First-principles data

compound, space group, system, theory, shortest N-Si distance [Å], displacement of N off the lattice site [Å]
NiSi, Pnma, "Al-N pair (Al on Si's site and N off-centre on a vacant Ni site), MnP type structure, 96-site supercell, 1.90 Å apart, on lattice sites 2.26 Å apart, sharing 1 host neighbour, N beside 2 Si and 1 Ni", r2SCAN, 1.79, 1.01